First-principles data

crystal  symmetry  system  method  remark  result
SrSnS3  Cmcm, No. 63  -  r²SCAN  without LO-TO splitting  highest zone-center phonon 338 cm⁻¹
hexagonal zinc monoselenide  -  -  r²SCAN  -  largest Pockels coefficient 2.68 pm/V; largest n3r 43.2 pm/V; largest n3r over the permittivity along the field 4.50 pm/V
Ti4C3O  Cmmm, No. 65  -  r²SCAN  -  volume 10 Å³ per atom
Cs5As2Br12  R-3m  -  r2SCAN+rVV10  -  volume 39 Å³ per atom
LaMnO4  I4_1/amd, No. 141  -  r2SCAN+U  -  highest phonon frequency 897 cm-1; highest longitudinal phonon frequency at gamma 890 cm-1; mean phonon frequency 353 cm-1; Debye temperature of the mean phonon frequency 677 K; widest phonon gap 275 cm-1; zero point energy 65.7 meV/atom
BiGaSe3  Ama2, No. 40  p-type conduction  HSE06 + SOC  -  Seebeck coefficient at 300 K (doping 1e+18 per cm³) 569 μV/K; Seebeck coefficient at 300 K (doping 1e+19 per cm³) 375 μV/K; Seebeck coefficient at 300 K (doping 1e+20 per cm³) 205 μV/K; Seebeck coefficient at 300 K (doping 1e+21 per cm³) 75 μV/K
MnIn2GaO6  P1  -  r2SCAN+U and HSE06  signs depend on the cell's orientation  piezoelectric strain coefficient (d11) -1.7 pC/N; piezoelectric strain coefficient (d12) 1.8 pC/N; piezoelectric strain coefficient (d13) -1.4 pC/N; piezoelectric strain coefficient (d14) 0.4 pC/N; piezoelectric strain coefficient (d15) -4.2 pC/N; piezoelectric strain coefficient (d16) -1.5 pC/N
AlSbO4  Cmmm  electrons  r2SCAN + SOC  -  Seebeck coefficient at 300 K (doping 1e+18 per cm³) -347 μV/K; Seebeck coefficient at 300 K (doping 1e+19 per cm³) -163 μV/K; Seebeck coefficient at 300 K (doping 1e+20 per cm³) -46 μV/K
BaIn2  Imma, No. 74  conduction-band electrons  r2SCAN + SOC  The undoped crystal's own electrons and holes change the coefficient by 10 μV/K or more up to 10²⁰ per cm³ at 300 K, up to 10²¹ at 600 K and up to 10²¹ at 900 K, and the second set's often at heavier doping and lower temperature too. Those values, of which some even have their sign reversed, hang on the overlap, and on giving electrons and holes the same relaxation time. r2SCAN can close a real gap. HSE06 gives these bands no gap  Seebeck coefficient at 900 K (doping 1e+18 per cm³) 3 μV/K; Seebeck coefficient at 900 K (doping 1e+19 per cm³) 3 μV/K; Seebeck coefficient at 900 K (doping 1e+20 per cm³) 1 μV/K; Seebeck coefficient at 900 K (doping 1e+21 per cm³) -17 μV/K
Mn2VSe4  C2/m  at 300 K  r²SCAN  -  median free path (heat carriers) 13 nm; median speed (heat carriers) 2.1 km/s; median lifetime (heat carriers) 5.8 ps
goethite (iron(III) oxyhydroxide)  Pnma, No. 62  T = 300 K  r2SCAN+U  -  median free path (heat carriers) 46 nm; median speed (heat carriers) 3.7 km/s; median lifetime (heat carriers) 11 ps
SnGeTe3  P-31m, No. 162  T = 300 K  r2SCAN+rVV10  metallic, and in good metals electrons carry most of the heat; the lattice part leaves out scattering by electrons, so may be too high  lattice thermal conductivity (a) 2.3 W/(m K); lattice thermal conductivity (b) 2.3 W/(m K); lattice thermal conductivity (c) 0.93 W/(m K)
platinum digermanide  Pnnm, No. 58  Ge 3d5/2  HSE06  -  binding energy from the Fermi level 28.60 eV
BaGe2As2  P42mc  -  r2SCAN and r2SCAN+rVV10  -  static dielectric constant 19
rubidium platinocyanide  Imma, No. 74  conduction-band electrons  HSE06 + SOC  -  highest power factor over relaxation time (with a coefficient of at least 100 microvolt per K, 300 K) 6.8 ×10¹⁰ W/(m K² s)
Na4UMo4O16  I4_1/a, No. 88  -  r2SCAN+U  -  isochoric specific heat at 298 K 0.494 J/(g K)